zinc-blende GaAs (F-43m), Ga on As's site next to Zn on Ga's site, charge 0, spin 1/2, about Cs symmetry, nucleus: As with 4 Ga at 2.45 to 2.46 Å, 4.02 Å from the atom with the most spin, mean of 2 alike / r2SCAN on HSE06 geometries (remark: probably depends on the cell's size; the isotropic part lacks core polarization; in a test radical the isotropic part was over 25% off the all-electron value) / isotropic hyperfine coupling to arsenic-75 36.9 MHz / axial hyperfine interaction parameter b for ⁷⁵As (where A∥ = a + 2b) 23.6 MHz
4H-SiC (P63mc), As on Si's site next to B on C's site, 4H polytype, charge +1, spin 1/2, on the quasi-cubic site of C and the quasi-cubic site of Si, about C1 symmetry, nucleus: As with 3 C at 1.93 Å and 1 B at 1.94 Å, part of the defect, 1.94 Å from the atom with the most spin / DFT-HSE06 (remark: probably depends on the cell's size; the isotropic part lacks core polarization; in a test radical the isotropic part was over 25% off the all-electron value) / isotropic hyperfine coupling to arsenic-75 -46.7 MHz / axial hyperfine interaction parameter b for ⁷⁵As (where A∥ = a + 2b) -1.47 MHz